First-principles data

ligand redistribution MoF6(g) + BH3(g) → MoHF5(g) + BH2F(g) by transition-state theory with Eckart tunneling on CCSD(T)//ωB97X-D3(BJ) (remark: not checked against measurements; its basis overbinds saddles with such heavy atoms, so the barrier is probably too low) => log10 of the high-pressure-limit rate constant (cm³ molecule⁻¹ s⁻¹) at 100 °C -16.3, log10 of the high-pressure-limit rate constant (cm³ molecule⁻¹ s⁻¹) at 200 °C -15.4, log10 of the high-pressure-limit rate constant (cm³ molecule⁻¹ s⁻¹) at 300 °C -14.8, log10 of the high-pressure-limit rate constant (cm³ molecule⁻¹ s⁻¹) at 400 °C -14.4
homogeneous gas reaction SiH3N(CH3)2 + CH3 → SiH3N(CH2)(CH3) + CH4 (abstraction route) by transition-state theory with Eckart tunneling on r²SCAN-D4//ωB97X-D3(BJ) => log10 of the high-pressure-limit rate constant (cm³ molecule⁻¹ s⁻¹) at 100 °C -15.2, log10 of the high-pressure-limit rate constant (cm³ molecule⁻¹ s⁻¹) at 200 °C -14.8, log10 of the high-pressure-limit rate constant (cm³ molecule⁻¹ s⁻¹) at 300 °C -14.4, log10 of the high-pressure-limit rate constant (cm³ molecule⁻¹ s⁻¹) at 400 °C -14.2
gas-phase abstraction reaction of H atoms with SiCl4 to give SiCl3 and HCl by transition-state theory with Eckart tunneling on CCSD(T)//ωB97X-D3(BJ) (remark: this method's rates of abstraction were about tenfold off measurements) => log10 of the high-pressure-limit rate constant (cm³ molecule⁻¹ s⁻¹) at 100 °C -22.2, log10 of the high-pressure-limit rate constant (cm³ molecule⁻¹ s⁻¹) at 200 °C -19.6, log10 of the high-pressure-limit rate constant (cm³ molecule⁻¹ s⁻¹) at 300 °C -17.9, log10 of the high-pressure-limit rate constant (cm³ molecule⁻¹ s⁻¹) at 400 °C -16.7
reaction of SiBr4 with HCl to form SiBr3Cl and HBr in the gas phase by transition-state theory with Eckart tunneling on ωB97M-V//ωB97X-D3(BJ) (remark: this method missed its lab check on rates) => log10 of the high-pressure-limit rate constant (cm³ molecule⁻¹ s⁻¹) at 100 °C -36.3, log10 of the high-pressure-limit rate constant (cm³ molecule⁻¹ s⁻¹) at 200 °C -31.2, log10 of the high-pressure-limit rate constant (cm³ molecule⁻¹ s⁻¹) at 300 °C -27.9, log10 of the high-pressure-limit rate constant (cm³ molecule⁻¹ s⁻¹) at 400 °C -25.6
ligand redistribution TaF5(g) + Si2H6(g) → TaHF4(g) + SiH3SiH2F(g) by transition-state theory with Eckart tunneling on PBE0-D3(BJ)//ωB97X-D3(BJ) (remark: not checked against measurements) => log10 of the high-pressure-limit rate constant (cm³ molecule⁻¹ s⁻¹) at 100 °C -24.0, log10 of the high-pressure-limit rate constant (cm³ molecule⁻¹ s⁻¹) at 200 °C -21.9, log10 of the high-pressure-limit rate constant (cm³ molecule⁻¹ s⁻¹) at 300 °C -20.5, log10 of the high-pressure-limit rate constant (cm³ molecule⁻¹ s⁻¹) at 400 °C -19.5
reaction of MoO2Br2 with HI to form MoO2BrI and HBr in the gas phase by transition-state theory with Eckart tunneling on PW6B95-D3(BJ)//ωB97X-D3(BJ) (remark: the same calculation in ωB97M-V missed its lab check on rates) => log10 of the high-pressure-limit rate constant (cm³ molecule⁻¹ s⁻¹) at 100 °C -21.0, log10 of the high-pressure-limit rate constant (cm³ molecule⁻¹ s⁻¹) at 200 °C -19.4, log10 of the high-pressure-limit rate constant (cm³ molecule⁻¹ s⁻¹) at 300 °C -18.3, log10 of the high-pressure-limit rate constant (cm³ molecule⁻¹ s⁻¹) at 400 °C -17.5
gas-phase abstraction reaction of H atoms with Al(CH3)2Cl to give Al(CH2)(CH3)Cl and H2 by transition-state theory with Eckart tunneling on r²SCAN-D4//ωB97X-D3(BJ) => log10 of the high-pressure-limit rate constant (cm³ molecule⁻¹ s⁻¹) at 100 °C -11.1, log10 of the high-pressure-limit rate constant (cm³ molecule⁻¹ s⁻¹) at 200 °C -11.0, log10 of the high-pressure-limit rate constant (cm³ molecule⁻¹ s⁻¹) at 300 °C -10.9, log10 of the high-pressure-limit rate constant (cm³ molecule⁻¹ s⁻¹) at 400 °C -10.8
gas-phase protolytic ligand exchange between MoCl4 and (CH3)2NNH2 forming Mo(CH3N(CH3)NH)Cl3 and HCl by transition-state theory with Eckart tunneling on ωB97M-V//ωB97X-D3(BJ) (remark: this method missed its lab check on rates; overstated, as the saddle lies below the reactants) => log10 of the high-pressure-limit rate constant (cm³ molecule⁻¹ s⁻¹) at 100 °C -11.2, log10 of the high-pressure-limit rate constant (cm³ molecule⁻¹ s⁻¹) at 200 °C -12.0, log10 of the high-pressure-limit rate constant (cm³ molecule⁻¹ s⁻¹) at 300 °C -12.5, log10 of the high-pressure-limit rate constant (cm³ molecule⁻¹ s⁻¹) at 400 °C -12.8